Computed values

We ran LDA on Pt2Cu2InSn [I4mm, tetragonal] and found that its density of states within about 0.2 eV of the Fermi level is 0.357 states/eV per atom.